First-principles data

Compound; Functional; Result
mercury defect in Al9Ga27N36; VASP (PBE+U); "PL emission energy 2.44 eV; electron radiative capture coefficient 0.361 10⁻¹³ cm³/s"
cadmium defect in Al12Ga24N36; HSE06 with charge correction, and PBE+U band edges corrected to HSE06; PL emission energy 2.83 eV
Zn in Al14Ga22N36; HSE06 with charge correction, and PBE+U band edges corrected to HSE06; PL emission energy 3.09 eV
Hg–O in Ga30In6N36; HSE06 with charge correction, and PBE+U band edges corrected to HSE06; PL emission energy 2.00 eV
mercury defect in Al2Ga34N36; HSE06 with charge correction, and PBE+U band edges corrected to HSE06; PL emission energy 2.12 eV